DFT results

ordered CdS₀.₅Se₀.₅ in P4̄m2 | r2SCAN+rVV10 | electron band mass 0.12 m₀